{"compound": "HfS3SeSn(110) surface", "space_group": "Imm2", "system": "d_slab = 10.4 Å", "method": "TASK", "calculated minimum direct band gap [eV]": 1.511}
{"compound": "CsAuTe2Se", "space_group": "C2/c", "system": "Hg substituting for Au, 1 in 6", "method": "HSE", "calculated widest DOS gap near the Fermi level EF [eV]": 1.043, "calculated E_LUMO − E_HOMO [eV]": 0.000}